Computed values

aluminium nitride (space group No. 186), wurtzite structure, under a constant hydrostatic pressure of 8 GPa, in tension along [2-1-10], other stresses relaxed, stress and strain counted from the hydrostatic state / r²SCAN / transverse strain ε_[0001] under an applied tensile strain of 13.8% -5.1 % / transverse strain ε_[0001] under an applied tensile strain of 14.4% -5.7 % / transverse strain ε_[0001] under an applied tensile strain of 14.7% -6.3 %
elemental silicon (space group No. 227), ordered alloy with Ti substituting for 1 of 16 Si atoms, neutral Si15Ti cell of symmetry F-43m, in tension along [111], other stresses relaxed / r²SCAN / lateral strain normal to both the tensile axis and [11̄0] at 15% elongation -2.8 % / lateral strain normal to both the tensile axis and [11̄0] at 17.5% elongation -3.1 % / lateral strain normal to both the tensile axis and [11̄0] at 18.4% elongation -3.3 % / lateral strain normal to both the tensile axis and [11̄0] at 20% elongation -3.5 % / lateral strain normal to both the tensile axis and [11̄0] at 22.5% elongation -3.5 %
tungsten silicide (space group No. 139), C11b structure, under a constant hydrostatic tension of 2 GPa, in tension along [100], other stresses relaxed, stress and strain counted from the hydrostatic state / r²SCAN / transverse strain ε_[010] under an applied tensile strain of 1% -0.2 % / transverse strain ε_[010] under an applied tensile strain of 2.5% -0.5 % / transverse strain ε_[010] under an applied tensile strain of 5% -1.1 % / transverse strain ε_[010] under an applied tensile strain of 7.5% -1.6 % / transverse strain ε_[010] under an applied tensile strain of 10% -2.1 % / transverse strain ε_[010] under an applied tensile strain of 12.5% -2.7 %
aluminium (space group No. 225), in compression along [111], other stresses relaxed / r²SCAN / transverse strain ε⊥ orthogonal to [11̄0] and the load under an applied compressive strain of 0.8% 0.2 % / transverse strain ε⊥ orthogonal to [11̄0] and the load under an applied compressive strain of 2% 0.6 % / transverse strain ε⊥ orthogonal to [11̄0] and the load under an applied compressive strain of 4% 1.3 % / transverse strain ε⊥ orthogonal to [11̄0] and the load under an applied compressive strain of 6% 2.2 % / transverse strain ε⊥ orthogonal to [11̄0] and the load under an applied compressive strain of 8% 3.1 % / transverse strain ε⊥ orthogonal to [11̄0] and the load under an applied compressive strain of 10% 4.2 %
indium(III) phosphide (space group No. 216), in tension along [111], other stresses relaxed / r²SCAN / lateral strain normal to both the tensile axis and [11̄0] at 1% elongation -0.2 % / lateral strain normal to both the tensile axis and [11̄0] at 2.5% elongation -0.5 % / lateral strain normal to both the tensile axis and [11̄0] at 5% elongation -1.0 % / lateral strain normal to both the tensile axis and [11̄0] at 7.5% elongation -1.4 % / lateral strain normal to both the tensile axis and [11̄0] at 10% elongation -1.7 % / lateral strain normal to both the tensile axis and [11̄0] at 12.5% elongation -1.9 %
ruthenium monoaluminide (space group No. 221), in tension along [111], other stresses relaxed / r²SCAN (remark: run without spin, though a magnetic state lies lower at the highest stress) / lateral strain normal to both the tensile axis and [11̄0] at 1% elongation -0.3 % / lateral strain normal to both the tensile axis and [11̄0] at 2.5% elongation -0.6 % / lateral strain normal to both the tensile axis and [11̄0] at 5% elongation -1.2 % / lateral strain normal to both the tensile axis and [11̄0] at 7.5% elongation -1.8 % / lateral strain normal to both the tensile axis and [11̄0] at 10% elongation -2.4 % / lateral strain normal to both the tensile axis and [11̄0] at 12.5% elongation -3.0 %
LN (space group No. 161), LiNbO3-type structure, in compression along [10-10], other stresses relaxed / r²SCAN (remark: past the peak, where the crystal may have given way; past the first instability in r2SCAN) / transverse strain ε⊥ orthogonal to [1̄21̄0] and the load under an applied compressive strain of 22.5% 8.4 %
carborundum (space group No. 216), in tension along [100], other stresses relaxed / r²SCAN / lateral strain normal to both the tensile axis and [010] at 15% elongation -2.1 % / lateral strain normal to both the tensile axis and [010] at 17.5% elongation -2.3 % / lateral strain normal to both the tensile axis and [010] at 20% elongation -2.3 % / lateral strain normal to both the tensile axis and [010] at 22.5% elongation -2.2 % / lateral strain normal to both the tensile axis and [010] at 25% elongation -2.1 % / lateral strain normal to both the tensile axis and [010] at 27.5% elongation -1.8 %
titanium mononitride (space group No. 225), in tension along [110], other stresses relaxed / r²SCAN / transverse strain ε_[001] under an applied tensile strain of 1% -0.1 % / transverse strain ε_[001] under an applied tensile strain of 2.5% -0.4 % / transverse strain ε_[001] under an applied tensile strain of 5% -0.8 % / transverse strain ε_[001] under an applied tensile strain of 7.5% -1.3 % / transverse strain ε_[001] under an applied tensile strain of 10% -1.8 % / transverse strain ε_[001] under an applied tensile strain of 12.5% -2.3 %
cobalt disilicide (space group No. 225), fluorite-type structure, in compression along [100], other stresses relaxed / r²SCAN / transverse strain along [010] at 0.8% compressive strain 0.3 % / transverse strain along [010] at 2% compressive strain 0.8 % / transverse strain along [010] at 4% compressive strain 1.5 % / transverse strain along [010] at 6% compressive strain 2.3 % / transverse strain along [010] at 8% compressive strain 3.1 % / transverse strain along [010] at 10% compressive strain 3.9 %
nickel monoaluminide (space group No. 221), in tension along [100], other stresses relaxed / r²SCAN / transverse strain ε_[010] under an applied tensile strain of 15% -5.5 % / transverse strain ε_[010] under an applied tensile strain of 17.5% -6.3 % / transverse strain ε_[010] under an applied tensile strain of 20% -7.1 % / transverse strain ε_[010] under an applied tensile strain of 22.5% -7.9 % / transverse strain ε_[010] under an applied tensile strain of 25% -8.5 % / transverse strain ε_[010] under an applied tensile strain of 27.5% -9.1 %
gallium(III) arsenide (space group No. 216), in tension along [100], other stresses relaxed / r²SCAN / lateral strain normal to both the tensile axis and [010] at 1% elongation -0.3 % / lateral strain normal to both the tensile axis and [010] at 2.5% elongation -0.7 % / lateral strain normal to both the tensile axis and [010] at 5% elongation -1.4 % / lateral strain normal to both the tensile axis and [010] at 7.5% elongation -1.9 % / lateral strain normal to both the tensile axis and [010] at 10% elongation -2.4 % / lateral strain normal to both the tensile axis and [010] at 12.5% elongation -2.8 %